DFT results

| Crystal | Symmetry | System | Method | Remark | Result |
|---|---|---|---|---|---|
| reidite (ZrSiO4) | I41/a | - | HSE06@PBE | - | calculated lowest direct band-gap energy E$_{dir}$ 6.575 eV |
| orthorhombic MoTi$_3$N$_2$ | Imm2, orthorhombic | (010) surface, 4.1 Å film | DFT (PBEsol) | - | electron work function 3.3 eV |
| tetragonal ReAuO$_4$ | I4$_1$/a, tetragonal | - | DFT (PBEsol) | doubtful | low-frequency dielectric constant 15 |
| monoclinic HfSSe | C2/m, monoclinic | - | r2SCAN+D3(BJ) | - | CBM effective mass 0.60 m0 |
| trigonal Ga$_2$TeSe | P-3m1, trigonal | - | PBE+D3(BJ) | doubtful | CBM effective mass 0.08 m0 |
| rhombohedral Cs$_2$HF | R-3m, rhombohedral | - | HSE06@PBE | - | calculated maximum gap around the Fermi energy 4.350 eV; calculated occupied-unoccupied gap 4.350 eV |
| Sn3SiS8 | C2 | - | DFT (PBE) | - | mean atomic volume 29 A^3/atom |
| InAl2PAs2 | I-4m2 | (100) surface, 10.1 Å film | DFT (PBEsol) | - | CBM depth below vacuum 4.6 eV |
| Sc3InN4 | C2/m | neutral Sc vacancy (site 1 of 4), 32-atom cell | DFT (PBE) | - | mean outward displacement of first-shell atoms from the defect site 0.164 angstrom; maximum host-atom displacement Δr$_{max}$ 0.193 angstrom |
| monoclinic Pb$_3$SnGe$_4$Si$_4$ | Cm, monoclinic | - | DFT (PBEsol) | - | heat of formation 0.2 eV atom⁻¹ |
| orthorhombic Ag$_2$Au$_3$ | Immm, orthorhombic | (001) surface, 7.2 Å film | EAM (force field) | - | specific surface energy 0.9 J m-2 |
| trigonal Zn$_3$S$_2$Se | P3m1, trigonal | As$_\text{S}$ (site 2 of 2), 1 in 8 | HSE03 | - | calculated maximum gap around the Fermi energy 2.257 eV; calculated occupied-unoccupied gap 0.000 eV |